Calculated properties

bare NiSi (010) substrate (Pnma axes, b < a, c), surface Ni atom (bonded to 4 Si, and to Cl and W of the adsorbate; 0.3 Å above the adsorbate-free surface's top heavy atom) beside intact adsorbed WOCl4, at a coverage of 0.89/nm²; r2SCAN ΔSCF on r2SCAN+rVV10 geometries (remark: its lab check passed, but had no case like this; the thin slab distorts; the surface is metastable, as it has a lower form; its calibration, in a metal, may not carry over; at best metastable, as a reacted form is lower); EB(Ni 2p3/2) (EF = 0, calibrated to one experimental line): 853.02 eV
bare (0001)-oriented Ru, band of the antisymmetric Ru-N stretch of NH bonded to N and two Ru (mixed with the skeletal bend at NH bonded to N and two Ru; one mode per cell) at the reacting site after the step N2H4 → NHNH2* + H* (N2H4 dissociates at a bond to H), A_cell = 1.0 nm²; rev-vdW-DF2 (remark: such values missed their lab check in r2SCAN+rVV10; the product may have lower forms); ν̃_harm: 350 cm⁻¹
the reaction SiClCH3* → CH3* + SiCl* on Si-terminated Mo3Si(110); rev-vdW-DF2 (remark: not checked against measurements); reaction energy for separately adsorbed reactants and products: 0.26 eV
gas-phase dissociative ionization e⁻ + Mo(allyl)(CO)2 → Mo(CO)2 + allyl⁺ + 2 e⁻; ωB97M-V//ωB97X-D3(BJ) (remark: not checked against measurements; a ground state's spin is unsure); thermodynamic threshold energy at 0 K: 11.00 eV
silicon, pair made of substitutional boron and substitutional gallium, charge -1, spin 1/2, about C3v symmetry, nucleus: Ga with 1 B at 2.32 Å and 3 Si at 2.42 to 2.43 Å, part of the defect, 2.32 Å from the atom with the most spin; HSE06 (remark: probably depends on the cell's size); local spin population from Voronoi analysis: 0.113 electrons; PAW-sphere s spin population of the atom: 0.002 electrons; integrated p spin density inside the atomic PAW sphere: 0.116 electrons; d-orbital spin population in the atom's PAW sphere: 0.010 electrons
*CH3CH(CH3)NCHCNC(CH3)CH3 → *CH3CH(CH3)NCHCNC(CH2)CH3 + *H on NiSi2(111) (Si-terminated); rev-vdW-DF2 (remark: not checked against measurements); reaction energy for separately adsorbed reactants and products: -0.10 eV
adsorption system of AsH3 on hydroxylated TiO2(001) (anatase), 4.7 terminal OH nm^-2, adsorbed without dissociation, 0.78/nm²; HSE06-D3//r2SCAN+rVV10 (remark: not checked against measurements; the real surface's reconstruction is left out); E_ads (negative for stable adsorption): -0.43 eV
adsorbed HCl on amorphous HfO2 at an OH coverage of 6.7 groups per nm², adsorbed without dissociation, 0.84/nm²; RPA@PBEsol//r2SCAN+rVV10 (remark: not checked against measurements; one small patch, and a learned potential made the glass; at best metastable, as a reacted form is lower in r2SCAN+rVV10); E_ads (negative for stable adsorption): -0.33 eV
H2O⁺ + Ru(CO)4 + 2e⁻ fragmentation channel of gas-phase Ru(CO)4(OH2) under electron impact; PBE0-D3(BJ)//ωB97X-D3(BJ) (remark: not checked against measurements); thermodynamic threshold energy at 0 K: 12.68 eV
3R-molybdenum disulfide (space group R3m, rhombohedral), interstitial magnesium atom; r2SCAN+rVV10 with HSE06 band edges (remark: a lower state may be missing); (+2/+1) CTL above the VBM: 1.13 eV; (+2/+1) CTL below the CBM: 0.30 eV
single Rh adatom at an Sb-substituted A-type step of Rh(111), with every second edge atom replaced by Sb; r2SCAN+rVV10 (remark: this method missed its lab check on metal adatoms; the adatom is metastable, as it's lower once it enters or rearranges the surface; the slab's magnetism may be an artefact; the added element's arrangement is assumed); E_ads(step foot) relative to the gas-phase atom (negative = exothermic): -5.185 eV
bare (110) face of tungsten, full inhibitor layer of pentanenitrile (bound by BuCN → C5H8N* + ½ H2), grafting density 2.7 molecules/nm², 1.48 nm² simulation cell; rev-vdW-DF2//r2SCAN+rVV10 (remark: r2SCAN+rVV10 missed its lab check on layers' densities and losses); mean reaction energy, ΔE_rxn, per molecule: -2.94 eV; ΔEr of re-attaching the weakest-held molecule: -2.50 eV
bare W(110) versus methylated amorphous SiO2 (a model of SiOCH), with 2.8 Si-CH3 and 1.4 OH per nm², initial uptake of bis(ethylcyclopentadienyl)ruthenium after the inhibitor acetic acid (100 Pa; a layer with a one-molecule gap in each cell wherever it stays, which leaves SiOCH with none), precursor at 10 Pa; transition-state theory on r2SCAN+rVV10 (no better than guessing on published processes) (remark: this method missed its lab check on sticking probabilities; first steps on ideal surfaces, not a film's selectivity; one patch of a glass that a learned potential made; the slab may have a lower form; this approach missed its lab check on selectivity; uptake on SiOCH may be too high; uptake on W(110) is rough); orders of magnitude by which uptake on W(110) is faster than on SiOCH at 250 °C: 3.2; orders of magnitude by which uptake on W(110) is faster than on SiOCH at 350 °C: 1.8
amorphous InGaZnO4 (a-InGaZnO4), O atom (bonded to 1 In, 2 Ga and 1 Zn; 3.66 Å from the defect) at an O vacancy (charge +2; the missing O was bonded to 2 In and 2 Zn; nearest metals Zn at 2.1 Å, In at 2.3 Å, In at 2.4 Å, Zn at 2.6 Å and Ga at 3.2 Å); r2SCAN (remark: such values missed their lab check; a learned potential made the glass); ¹⁷O quadrupolar coupling constant C_Q: 3.27 MHz; quadrupole asymmetry parameter η: 0.35
interstitial B at the Σ5 (210)[001] symmetric tilt grain boundary in RuAl with the CsCl structure, Γ = 1/1.19 atoms/nm²; RPBE (remark: not checked against measurements); Rice-Wang change in work of separation per solute atom, solute at its most stable site on either fracture surface (negative if embrittling): -0.15 eV
niobium nitride (space group P-6m2, hexagonal), interstitial hydrogen (H_i) diffusion, highest saddle point for 3D diffusion, H coordinated by 1 N, host N displaced from lattice sites; r2SCAN (remark: rough, from a coarse k-mesh); trace of the relaxation volume tensor: 4.5 Å3